## VSrSi$_{2}$O$_{6}$ in C2/c, monoclinic
r²SCAN+U results
root-mean-square displacement of silicon atoms along a at 298 K: 0.060 Å
rms vibrational amplitude of Si in the b direction at 298 K: 0.066 Å
u$_{rms}$ of Si along c at 298 K: 0.060 Å
root-mean-square displacement of oxygen atoms along a at 298 K: 0.082 Å
rms vibrational amplitude of O in the b direction at 298 K: 0.082 Å
u$_{rms}$ of O along c at 298 K: 0.079 Å

## BaFe2(P2O7)2 in P-1
r²SCAN+U results
root-mean-square displacement of barium atoms along a at 298 K: 0.124 Å
rms vibrational amplitude of Ba in the b direction at 298 K: 0.089 Å
u$_{rms}$ of Ba along c at 298 K: 0.133 Å
root-mean-square displacement of iron atoms along a at 298 K: 0.069 Å
rms vibrational amplitude of Fe in the b direction at 298 K: 0.067 Å
u$_{rms}$ of Fe along c at 298 K: 0.076 Å